DFT results

| Compound | Space group | Case | Functional | Remark | Result | experimental value |
|---|---|---|---|---|---|---|
| In6Se5S | P3m1 | - | PET-OMAD-S+D3(BJ) (machine-learned potential) | - | formation enthalpy -0.45 eV atom⁻¹ | - |
| Ge1 Mn3 | Pm-3m, cubic | +3% strain along the [001] axis, no transverse cell relaxation | WC | - | DOS within ~0.2 eV of E_F 1.183 states/eV per atom; average Fermi velocity 1.828 10⁵ m/s; spin polarization ratio near the Fermi energy 53.81 %; maximum local spin moment 1.736 μ_B; magnetocrystalline anisotropy energy (MAE, easy axis positive) -0.059 meV atom⁻¹; MAE density (easy axis if positive) -0.778 MJ/m³ | unstrained Ge1 Mn3 (D0_22, I4/mmm): magnetic anisotropy constant 0.91 MJ/m³ (298 K); unstrained Ge1 Mn3 (hexagonal, P63/mmc): ordered moment 2 μB (for Mn, neutron diffraction) |
| BiTiO3 | P63/mmc | - | HSE06 | - | calculated energy band gap 0.00 eV | - |
| Cd2 Ge1 N4 Si1 | I-42m, tetragonal | - | LDA | - | calculated smallest valence-to-conduction band gap at the same k-point 0.705 eV | - |
| Ca1 Fe1 P2 Rh1 | I-4m2, tetragonal | - | PBEsol | - | V/N 14.6 Å^3/atom | - |
| Al1 In1 N1 Sb1 | P2_1/m, monoclinic | - | PET-OMat-S (machine-learned potential) | without LO-TO splitting | top zone-centre optical mode 655 cm-1 | - |
| C1 Sc4 | Cmce, orthorhombic | - | TM | - | calculated energy band gap 0.00 eV | - |
| Mg5 Sc3 | I4/mmm, tetragonal | - | r2SCAN | - | unit-cell edge length a 5.062 Å; c-axis lattice parameter 14.32 Å; density 2.320 g/cm3; mean nearest-neighbour distance 3.087 Å | - |
| Al2 Au6 Cu1 | C2/m, monoclinic | ε_biax = +1.2% in the (001) plane | EAM (force field) | - | total energy per atom referenced to zero strain 1.227 meV atom⁻¹; average in-plane stress (tensile positive) 1.038 GPa | - |
| Ti3MoAl2 | P4/mmm | at 8 GPa | PBEsol | - | V/N 14.9 Å^3/atom | - |
| B5 Ga3 N6 Sb2 | Pm, monoclinic | at 5 gigapascals | LDA | - | calculated energy band gap 0.00 eV | - |
| Co2Ga2S5 | P63/mmc | - | rev-vdW-DF2 | - | DOS within ~0.4 eV of E_F 0.418 states/eV per atom; spin polarization ratio near the Fermi energy 8.89 %; maximum local spin moment 0.690 μ_B | - |
| Cd1 S1 Zn1 Zr4 | P-1, triclinic | - | PBEsol | - | DOS within ~0.4 eV of E_F 0.897 states/eV per atom | - |
| Cd1 Se7 Zn6 | R3m, rhombohedral | - | PBEsol | - | lowest zone-center optical phonon frequency (negative if imaginary) 25.35 cm-1 | - |
| S2 Se6 Ti1 Zr3 | C2/m, monoclinic | - | HSE06+D3(BJ) | doubtful: it includes the strain energy of another functional's geometry | formation enthalpy -1.53 eV atom⁻¹ | - |
| NaGeP | R3m | - | r2SCAN | - | harmonic average of the effective mass of holes over crystal directions 0.449 m_e | - |
| MnPt2Ni5 | Cmmm | on the lattice of MnFe2Ni5 | SCAN | - | net spin moment 0.96 Bohr magnetons per atom | - |
| Sr2NiO2Br2 | I4/mmm | spins alternating (101) planes | rev-vdW-DF2 | - | DOS within ~0.4 eV of E_F 0.538 states/eV per atom; maximum local spin moment 0.400 μ_B; energy with respect to the ferromagnetically initialized state 3.90 meV per Ni atom | - |
| O3 Sn1 Zn1 | R32, rhombohedral | - | PBEsol+D3(BJ) | - | c13 115.2 GPa; c33 237.2 GPa; c44 59.27 GPa; isotropic Poisson ratio (VRH) 0.341; longitudinal wave velocity of the polycrystalline aggregate 6.138 km/s; v_t (polycrystal) 3.018 km/s | - |
| Hf2 O1 Zr1 | Cc, monoclinic | ε_biax = +1% in the (001) plane | r2SCAN | - | DOS within ~0.2 eV of E_F 0.310 states/eV per atom; total energy per atom referenced to zero strain 3.147 meV atom⁻¹; average in-plane stress (tensile positive) 2.826 GPa | - |
| FeCo5Ga4 | P4/mmm | +0.8% biaxial strain in the (100) plane | PBEsol+DMFT | - | maximum long-time d-shell magnetic moment in the paramagnetic phase 2.516 μ_B; instantaneous d-shell moment (maximum over sites) 2.741 μ_B | - |
| Sn2ZrSe5Te | P3m1 | - | HSE06 | - | DOS within ~0.2 eV of E_F 0.092 states/eV per atom | - |
| Mo4Mn5CrNi2 | C2/m | - | r2SCAN | - | Debye temperature from elastic constants 550.2 K | - |
| seifertite (SiO2) | Pbcn | - | PBEsol | - | calculated energy band gap 5.63 eV | SiO2 (phase not stated): band gap 9.0 eV (300 K) |
| Ge5 Sn3 Te8 | Cm, monoclinic | - | PBEsol | - | median optical transition energy 1.343 eV | - |
| C6H4F8N2O6 | P-1 | -1.5% uniaxial strain along [100] | r2SCAN+rVV10 | doubtful | harmonic average of the effective mass of holes over crystal directions 4.691 m_e | - |
| Cu2 S2 Se2 Si1 Zn1 | Fmm2, orthorhombic | at 4 gigapascals | HSE06 | - | V/N 18.9 Å^3/atom | - |
| Fe4 Mo1 V5 | P4/mmm, tetragonal | - | PBEsol | doubtful | net spin moment 0.25 Bohr magnetons per atom | - |
| B2 O6 Pd1 Si1 | R-3, rhombohedral | - | r2SCAN | - | DOS within ~0.2 eV of E_F 0.996 states/eV per atom | - |
| V4PbSiN2 | P2/m | - | r2SCAN | - | formation enthalpy -0.57 eV atom⁻¹ | - |
| C16H10HgN4O2 | P-1 | - | r2SCAN+D3(BJ) | - | calculated energy band gap 2.08 eV | - |
| Al1 Au1 La1 | C2/m, monoclinic | - | HSEsol | - | calculated energy band gap 0.00 eV | - |